With DFT-r2SCAN, we obtain for PtTiS4 [P2/m, monoclinic] (at the lattice parameters of ZrPtS4) a directionally averaged hole effective mass (harmonic mean) of 0.578 m0.
Calculations on Ni3CoSi8 [Cmmm, orthorhombic] ((001) plane strained biaxially by +2%) with DFT-PBE yield a volume of 14 Å³/atom.